Compound; Symmetry; Case; Theory; Theoretical band gap [eV]
FePt2Ni; I-4m2; (100) surface, 3.7 Å film; LDA; 0.00